r2SCAN+U run on EuCrGeO5 (Pbam) finished: absolute value of the nuclear quadrupole coupling constant of germanium = 19.2 MHz, max. NQR freq. (Ge) = 3.20 MHz
r²SCAN run on CuRh4Sn3Sr2 (P-4m2) finished: absolute value of the nuclear quadrupole coupling constant of copper = 1.06 MHz, max. NQR freq. (Cu) = 0.530 MHz